h-BN, Si dopant on a B site (Si_B), at the measured lattice, charge 0, spin 1/2, about C3v symmetry, nucleus: B with 3 N at 1.45 Å, 3.28 Å from the atom with the most spin, mean of 3 alike by HSE06 (remark: in a test radical the isotropic part was over 25% off the all-electron value) → isotropic ¹¹B hyperfine coupling a -1.28 MHz, axial ¹¹B hyperfine coupling b (A∥ = a + 2b) 1.00 MHz